First-principles data

## Mg2CeCu9 [P63/mmc]
revPBE results
remark: doubtful
density of states within about 0.4 eV of the Fermi level: 0.873 states/eV per atom

## ZrNbTi2Ge2Si6 [C2]
DFT-r2SCAN results
density of states within about 0.4 eV of the Fermi level: 0.265 states/eV per atom